Computed values

We ran r2SCAN on HSE06 geometries on Au$_{\mathrm{Si}}$ in c-silicon (charge 0, spin 1/2, about C1 symmetry) (remark: not the lowest state that a search found; the ground state is unsure) and found that its total spin population on the Au atoms is 0.16 electrons and its total spin population on the Si atoms is 0.84 electrons.